At the LDA level, cesium lead bromide (space group Amm2, no. 38) (+1.2% uniaxial strain parallel to [010]) shows a CBM effective mass of 0.21 m_0.